DFT results

Within r2SCAN+rVV10, perovskite-type BaSnO3 ((001)-oriented film under +2% biaxial strain, space group P4/mmm) (remark: not checked against measurements) is found to have an energy of the strained cell relative to the stress-free cell of 54.5 meV per formula unit and a mean biaxial stress (negative if compressive) of 6.1 GPa. Within rev-vdW-DF2//r2SCAN+rVV10, the reaction Ta(NMe2)5 → C10H29N5Ta* + H* (by C-H scission; Ta(NMe2)5 = pentakis(dimethylamido)tantalum) at a full inhibitor layer of acetylacetone (enol) (bound by Hacac → C5H7O2* + ½ H2; 2.5 per nm²) on clean Ru(0001) surface (simulation cell cross-section 1.57 nm²) (remark: not checked against measurements; a product has no bond to the surface, and might desorb) is found to have a ΔE_rxn (separated reactants → adsorbed products) of 0.07 eV. A C atom (bonded to 2 H, C and Al; one of 3 alike) of intact adsorbed AlEt3 on (101) face of alpha-cristobalite SiO2 carrying 4.9 hydroxyls per square nanometre as single silanols (adsorbate coverage of 0.61 per nm²) was studied in r2SCAN+rVV10, where its C-H bond distance equals 1.10 angstrom, its d(C–C) equals 1.54 angstrom, its C-Al bond distance equals 1.98 angstrom and its z coordinate relative to the highest non-hydrogen atom of the slab without adsorbate equals 2.7 angstrom. Within r2SCAN+rVV10, tetragonal (P42/nmc) ZrO2 co-doped with 3.12 at.% Sc and 3.12 at.% V (cation basis) (unstressed, disorder represented by a single Zr30ScVO64 quasirandom cell) is found to have an effective coordination number of O of 3.2 and an average bond distance of O to its bonded neighbors of 2.125 angstrom. Within transition-state theory on r2SCAN-D4//ωB97M-V, the gas-phase reaction ZrEt4 → ZrHEt3 + C2H4 (remark: not checked against measurements; the saddle lies below the separated products) is found to have a log10(k∞/s⁻¹) at 200 °C of -0.5, a log10(k∞/s⁻¹) at 300 °C of 1.5 and a log10(k∞/s⁻¹) at 400 °C of 3.0. the gas-phase dissociative ionization e⁻ + Nb(NtBu)H3 → NbH3 + NtBu⁺ (rearranged) + 2 e⁻ was studied in B2GP-PLYP-D3(BJ)//ωB97X-D3(BJ) (remark: not checked against measurements; the double hybrid and the other functionals disagree; a structure keeps a stray imaginary mode), where its reaction threshold energy from thermochemistry at 0 K equals 12.41 eV. A surface Al atom (bonded to 3 O and F, and to C of the adsorbate; 1.4 Å below the adsorbate-free surface's top heavy atom) beside reacted GaMe3 (split into C2H6Ga (on F) and CH3 (on Al)) on F/a-Al2O3 at 7.2 F atoms nm⁻² (adsorbate coverage of 0.90 per nm²) was studied in PBEsol ΔSCF on r2SCAN+rVV10 geometries (remark: its lab check passed, but had no case like this; one small patch, and a learned potential made the glass; the surface is metastable, as it has a lower form; its calibration, in a metal, may not carry over; other products may be lower), where its Al 2p3/2 core-level binding energy (CLBE, from the surface's pre-adsorption vacuum level, aligned to one measured peak) equals 80.73 eV. TaO(OH)2-OTaO(OH)2 + NH2OH(aq) (Ta–O cleavage, attack via the etchant's O, Ta2O5 cluster model) (3 additional explicit waters, etchant concentration 1 mol L⁻¹, via initial coordination of the entering ligand to the metal, not the lowest route located) was studied in LC-ωPBE-D3(BJ)/SMD//B3LYP-D4 (remark: this method missed its lab check; the metal has fewer neighbors than in many solids, so may react far more easily than its film; the metal may hold too few waters; ωB97M-V's barriers on metals are below measured ones; forms with a further bridge, which can be much lower, were left out), where its ΔG‡ at 25 °C (maximum rise in G from the reactants or any prior minimum) equals 58.8 kJ/mol.